At the HSE06 level, the Zn-N pair (ZnIn–NO) in cubic indium oxide (charge +2, spin 1, on the In site with 6 O at a mean 2.19 Å, about C1 symmetry, nucleus: In with 5 O at 2.09 to 2.19 Å, 3.4 Å from the atom with the most spin) (remark: the isotropic part lacks core polarization) shows an A_iso(¹¹⁵In) of 1.50 MHz and a b(¹¹⁵In) (A∥ = a + 2b) of 2.73 MHz.